Calculated properties

We ran r2SCAN+rVV10 on Cs2F4Pd in P42/mnm and found that its density is 4.58 g/cm³ and its cohesive energy is 3.75 eV/atom.

When Cl3RbSr in I4/mcm is calculated with r2SCAN+rVV10, the density is 2.80 g/cm³, the energy above competing phases is 50 meV/atom and the cohesive energy is 3.98 eV/atom.

In the lab, MnGeN2 (MgGeN2 type, orthorhombic, Pna21) shows a density of 5.15 g/cm³ (hydrostatic displacement in CCl4). When manganese germanium nitride in P-4m2 is calculated with PBEsol, the density is 5.79 g/cm³.

When Cu3Mn3O8 in Imm2 is calculated with r2SCAN+U, the density is 5.52 g/cm³, the energy above competing phases is 30 meV/atom and the states at Fermi level is 0.29 per eV per atom.

We ran r2SCAN+rVV10 on NaNbO6PbTc in P1 and found that its density is 7.02 g/cm³, its energy above competing phases is 11 meV/atom and its cohesive energy is 5.63 eV/atom.

When C2GdTi in R-3m is calculated with PBE, the density is 7.23 g/cm³, the energy above competing phases is 328 meV/atom, the cohesive energy is 6.40 eV/atom and the states at Fermi level is 0.50 per eV per atom.

We ran r2SCAN on Sr2Mn3As2O2 in I4/mmm and found that its density is 5.45 g/cm³, its energy above competing phases is -47 meV/atom, its cohesive energy is 4.41 eV/atom and its states at Fermi level is 0.27 per eV per atom.

We ran r2SCAN+rVV10 on BaBr3Li in R-3c and found that its density is 4.57 g/cm³, its energy above competing phases is 46 meV/atom and its cohesive energy is 3.84 eV/atom.

We ran r2SCAN on F4NiPd in P-421m and found that its density is 5.35 g/cm³, its energy above competing phases is 15 meV/atom and its cohesive energy is 3.86 eV/atom.

When La2LuSi2 in P4/mbm is calculated with r2SCAN, the density is 6.42 g/cm³, the energy above competing phases is -6 meV/atom, the cohesive energy is 5.06 eV/atom and the states at Fermi level is 0.72 per eV per atom.

When Cr(SO4)F in C2/c is calculated with r2SCAN+U, the density is 3.36 g/cm³.

We ran r2SCAN+U on lithium iron silicate in Pmn21 and found that its density is 3.27 g/cm³ and its energy above competing phases is -24 meV/atom.

In the lab, PdF2 (phase not stated) shows a cohesive energy of 3.46 eV per atom (heats of formation). In the lab, PdF2 (tetragonal, P42/mnm) shows a density of 5.8 g/cm³. We ran r2SCAN on palladium(II) fluoride in Pa-3 and found that its density is 6.33 g/cm³, its energy above competing phases is -95 meV/atom and its cohesive energy is 3.37 eV/atom.

We ran r2SCAN on Ca(BrO3)2 in Fdd2 and found that its density is 3.70 g/cm³, its energy above competing phases is 98 meV/atom and its cohesive energy is 3.11 eV/atom.

When Hf2Mo3Re in P63/mmc is calculated with r2SCAN, the density is 12.97 g/cm³, the cohesive energy is 6.43 eV/atom and the states at Fermi level is 0.49 per eV per atom.

We ran PBE on La3Sn5 in Cmcm and found that its density is 7.11 g/cm³, its energy above competing phases is -1 meV/atom, its cohesive energy is 4.30 eV/atom and its states at Fermi level is 0.78 per eV per atom.

When KNO3 (Pnma) is measured, the cohesive energy is 1804.1 kJ/mol (enthalpy of atomisation at 298.15 K). When KNO3 (niter, orthorhombic, Pnma) is measured, the density is 2.1 g/cm³. When potassium nitrate-III is calculated with r2SCAN, the density is 2.23 g/cm³, the energy above competing phases is -142 meV/atom and the cohesive energy is 3.89 eV/atom.

When Be2CaN2 in I4/mcm is calculated with r2SCAN+rVV10, the density is 2.72 g/cm³, the energy above competing phases is 22 meV/atom and the cohesive energy is 5.21 eV/atom.

When Au4Li2Na in I4/mmm is calculated with r2SCAN, the density is 10.91 g/cm³, the energy above competing phases is 91 meV/atom, the cohesive energy is 2.94 eV/atom and the states at Fermi level is 0.24 per eV per atom.

When LaSbZr in P4/nmm is calculated with r2SCAN+rVV10, the density is 6.94 g/cm³, the energy above competing phases is 34 meV/atom, the cohesive energy is 5.31 eV/atom and the states at Fermi level is 0.54 per eV per atom.

We ran r2SCAN on Ce3Sn in Pm-3m and found that its density is 7.73 g/cm³, its cohesive energy is 4.32 eV/atom and its states at Fermi level is 1.44 per eV per atom.

We ran PBE on Sc4Pt6Al7 in Im-3m and found that its density is 8.80 g/cm³, its cohesive energy is 5.25 eV/atom and its states at Fermi level is 0.73 per eV per atom.

We ran PBEsol on Ba2Ni2O5 in I41/amd and found that its density is 5.84 g/cm³.

As measured, GdN (Fm-3m) has a density of 9.1 g/cm³ (NaCl type). We ran r2SCAN on gadolinium nitride in Fm-3m and found that its density is 9.24 g/cm³, its energy above competing phases is -497 meV/atom, its cohesive energy is 6.18 eV/atom and its states at Fermi level is 0.03 per eV per atom.

When Mg4Mn3Ni6Sb7 in R3 is calculated with r2SCAN, the density is 6.54 g/cm³, the energy above competing phases is 17 meV/atom, the cohesive energy is 3.51 eV/atom and the states at Fermi level is 0.42 per eV per atom.

When BaCl6Cs2Hg in Fm-3m is calculated with r2SCAN+rVV10, the density is 3.88 g/cm³, the energy above competing phases is 74 meV/atom and the cohesive energy is 3.30 eV/atom.

We ran r2SCAN on C2NbTa in R-3m and found that its density is 11.06 g/cm³, its energy above competing phases is -4 meV/atom, its cohesive energy is 8.07 eV/atom and its states at Fermi level is 0.33 per eV per atom.

When BaMo2P2 in I4/mmm is calculated with r2SCAN, the density is 6.20 g/cm³, the energy above competing phases is 20 meV/atom, the cohesive energy is 4.79 eV/atom and the states at Fermi level is 0.50 per eV per atom.

When NpPd3Si2 in Imma is calculated with PBE, the density is 9.92 g/cm³, the energy above competing phases is 95 meV/atom, the cohesive energy is 4.76 eV/atom and the states at Fermi level is 1.13 per eV per atom.

When C2NiY in Cc is calculated with r2SCAN, the density is 5.87 g/cm³, the energy above competing phases is 27 meV/atom, the cohesive energy is 6.41 eV/atom and the states at Fermi level is 0.24 per eV per atom.

We ran r2SCAN on Ba2GdNbO6 in I4/m and found that its density is 6.71 g/cm³, its energy above competing phases is -56 meV/atom and its cohesive energy is 6.50 eV/atom.

Experimentally, LiVO2 (R-3m) has a density of 4.4 g/cm³. We ran r2SCAN on LiVO2 in P63/mmc and found that its density is 4.64 g/cm³, its energy above competing phases is -56 meV/atom and its cohesive energy is 5.57 eV/atom.